Simulation summary

monoclinic Ga2O3, complex formed by a substitutional titanium impurity at the gallium site and hydrogen at an interstitial site, charge +1, spin 1/2, on the Ga site with 6 O at a mean 2.00 Å, about C1 symmetry, nucleus: Ti with 6 O at 1.95 to 2.21 Å, part of the defect and with the most spin / r2SCAN on HSE06 geometries (remark: transition-metal guests' couplings missed their lab check; much of the isotropic part may be the PAW potential's error; the orbital term is left out, and may be large; in a test radical the isotropic part was over 25% off the all-electron value) / isotropic part of the ⁴⁷Ti hyperfine tensor: 26.8 MHz